First-principles data

We ran harmonic transition-state theory on r2SCAN+rVV10//rev-vdW-DF2 on the reaction CH3OH* → CH3O* + H* on Ir(111) precovered with 3.1 acac per nm² (1.61 nm² cell, acac: acetylacetonate) (remark: the same calculation in rev-vdW-DF2 missed its lab check on clean surfaces' barriers; the layer has a lower arrangement that the search missed; the layer rearranges into a higher form than its reference, and a lower one may exist; the search may have missed a lower arrangement of the layer) and found that its log10 of the rate constant of the forward reaction in s⁻¹ at 200 °C is 4.6, its log10 of the rate constant of the forward reaction in s⁻¹ at 300 °C is 5.8, its log10 of the rate constant of the forward reaction in s⁻¹ at 400 °C is 6.6 and its common logarithm of the reaction probability per surface collision from the gas phase at 300 °C, layer blocking not included is -5.8.

We ran harmonic transition-state theory on rev-vdW-DF2 on the splitting of an acac ligand from adsorbed Ru(acac)3, giving adsorbed Ru(acac)2 and co-adsorbed acac, on the ruthenium (10-15) surface precovered with 4.1 CH₃ per square nanometre (1.69 nm² cell, acac: acetylacetonate) (remark: this method missed its lab check on clean surfaces' barriers; may be too fast, as any rise to the separated fragments isn't counted) and found that its log10 of the rate constant of the forward reaction in s⁻¹ at 200 °C is 10.5, its log10 of the rate constant of the forward reaction in s⁻¹ at 300 °C is 10.7 and its log10 of the rate constant of the forward reaction in s⁻¹ at 400 °C is 10.9.

We ran harmonic transition-state theory on optB88-vdW//rev-vdW-DF2 on the reaction Rh(C2H4)2(Cp)* → Rh(cyclo[CCHCHCHCH])(C2H4)2* + H* on Rh(111) precovered with 7.6 CO per nm² (surface cell area 1.57 nm²) (remark: the same calculation in rev-vdW-DF2 missed its lab check on clean surfaces' barriers; may be too fast, as any rise to the separated fragments isn't counted) and found that its log10 of the rate constant of the forward reaction in s⁻¹ at 200 °C is 4.9, its log10 of the rate constant of the forward reaction in s⁻¹ at 300 °C is 6.3 and its log10 of the rate constant of the forward reaction in s⁻¹ at 400 °C is 7.4.